Simulation summary

Calculations on GaSe-type InTe in a parallel bilayer, interlayer slip from the AbbA BccB to the AbbA CaaC stacking (stacking order: bottom → top, anions: uppercase) with r2SCAN+rVV10 yield a cell parameter a (kept at the isolated-layer value) of 4.297 Å.
Calculations on decohesion at a (100) layer of silicon atoms substituting for nitrogen in titanium mononitride (TiN) (No. 225) (areal density of Si 2.79 per nm² (1 every 4 planar primitive cells), neutral cell, cut across a 2.12 Å interlayer gap, mixed Ti/N termination on each face) with PBEsol on rescaled r2SCAN geometries (remark: not checked against measurements) yield a change in the work of rigid separation from the pure host value, per silicon atom of -1.20 eV, a maximum traction under rigid separation (estimated at the r2SCAN peak-traction opening) of 28.1 GPa and a relative shift of the maximum traction from the pure-crystal value, estimated at the opening of maximum traction in r2SCAN of -16.3 %.
With DD-PBE0 on HSE06 geometries, we obtain for the nitrogen-titanium pair (Nᵢ–Ti_Hf) in monoclinic hafnia (No. 14) (charge 0, spin 1/2, about C1 symmetry, nucleus: Hf with 6 O at 2.03 to 2.25 Å and 1 N at 2.24 Å, 2.24 Å from the atom with the most spin) (remark: hardly checked against measurements for such a metal; this charge is never the stable one; the isotropic part lacks core polarization) a ¹⁷⁷Hf isotropic hyperfine parameter a_iso of 17.4 MHz and a dipolar ¹⁷⁷Hf hyperfine coupling constant T (A∥ = a_iso + 2T) of 2.24 MHz.
Calculations on a Cl atom (bonded to Zr, and to Ti of the surface; one of 3 alike) of intact adsorbed ZrCl4 on bare anatase-phase TiO₂ (101) substrate (at a coverage of 0.86/nm²) with r2SCAN on r2SCAN+rVV10 geometries yield a Bader charge on Cl in the ground state of -0.61 e, a Bader charge on core-ionised Cl, counting the hole's positive charge of 0.05 e, an adsorbate Bader electron gain in the core-hole state (overstates charge transfer) of 0.26 and a range (max − min) of Cl 2p3/2 shifts over like atoms in the initial-state approximation of 0.11 eV.
Calculations on selenium-site fluorine (F_Se) in ordered Mg₀.₁₂₅Zn₀.₈₇₅Se (No. 216) (ordered alloy, 16e Wyckoff site, mixed Zn3Mg1 coordination shell, average bond length 2.47 Å) with DD-RSH-CAM yield a F–Mg nearest-neighbour bond length for charge +1 of 1.86 Å, a displacement of F from the lattice site in charge state +1 of 0.62 Å, a F–Mg nearest-neighbour bond length for charge -1 of 1.83 Å and a displacement of F from the lattice site in charge state -1 of 1.33 Å.
With r2SCAN ΔSCF, we obtain for the gallium-beryllium pair (Ga_As–Be_Ga) in zinc-blende gallium(III) arsenide (No. 216) (charge -1, atom: Be with 3 As at 2.21 Å, part of the defect) (remark: such values missed their lab check, which had only other elements; one k-point can split like atoms by about 0.3 eV) a Be 1s XPS chemical shift vs. Be on the Ga site (q = -1) of 0.49 eV.
With rev-vdW-DF2, we obtain for the decomposition of NH₃* to NH₂* + H* over Al/Ni-terminated NiAl(110) in the presence of coadsorbed NH (6.4 nm⁻²) (supercell area of 0.94 nm²) (remark: not checked against measurements; the surface itself rearranges) a reaction energy with each species adsorbed separately of -0.24 eV.
Calculations on an O atom (bonded to 1 In and 2 Ga; 3.31 Å from the defect) at interstitial H (charge +1; as a hydroxyl; nearest metals Zn at 2.3 Å, Ga at 2.5 Å, In at 2.6 Å, In at 3.4 Å and In at 3.4 Å) in amorphous phase of In-Ga-Zn-O with 4:1:1 cation stoichiometry with r²SCAN (remark: not checked against measurements; a learned potential made the glass; includes a lasting rearrangement of the glass; without the cell's charged background, about 0.2 eV higher per unit of positive charge; with the core hole its sign may differ) yield an O 1s binding energy shift in the initial-state approximation, relative to the O mean in the pristine film of -0.11 eV and an O 1s binding energy shift in the initial-state approximation, relative to the same atom without the defect of -0.04 eV.
Calculations on an O atom (bonded to 1 In, 2 Ga and 1 Zn; 2.37 Å from the defect) at an O vacancy (charge +2; the missing O was bonded to 1 In, 2 Ga and 1 Zn; nearest metals Ga at 1.9 Å, Zn at 2.2 Å, In at 2.3 Å, Ga at 2.4 Å and Ga at 3.5 Å) in amorphous phase of In-Ga-Zn-O with 1:4:1 cation stoichiometry with LAK on r2SCAN geometries (remark: such values missed their lab check; a learned potential made the glass; includes a lasting rearrangement of the glass) yield a ¹⁷O quadrupolar coupling constant C_Q of 3.02 MHz.
With RPBE, we obtain for 4-atom Fe cluster on the Rh(111) surface (without surface reaction) (remark: the same calculation in r2SCAN+rVV10 missed its lab check) an energy change on going from the flat-lying to the heaped or upright form of 0.86 eV.
With r2SCAN+rVV10, we obtain for AlN(0001), with three F for every four top Al atoms, after adsorbing 1.0 HF per nm² (1.00 nm² cell) (remark: a rebuilt layer, which a real surface needn't reach; the polar slab has an unscreened field) a mean Bader net atomic charge of added fluorine atoms bonded to 1 aluminum and 1 hydrogen of -0.82 e, a mean Al–F bond length for added F bonded to 1 Al and 1 H of 1.800 Å and a mean length of the F–H bonds of added F bonded to 1 Al and 1 H of 1.096 Å.
Calculations on interstitial hydrogen in amorphous indium hafnium oxide (In:Hf = 5:1) (EF = E_CBM, μ = ½E(H₂)) with HSE06 (relaxed in HSE06) (remark: a learned potential made the glass; not checked against measurements; some of its traps are shallow in r2SCAN, and may ionise in a larger cell) yield a formation energy spread (1σ) over sites at charge -1 of 0.50 eV.